First-principles data

| compound | space group | case | method | density of states within about 0.2 eV of the Fermi energy [states/eV per atom] |
|---|---|---|---|---|
| orthorhombic Au3Zn2Al | Cmmm, No. 65 | P = 7.5 GPa | r²SCAN+SOC | 0.198 |
| tetragonal LaAuZn2Ge | I4mm, No. 107 | - | vdW-DF-C09 | 0.412 |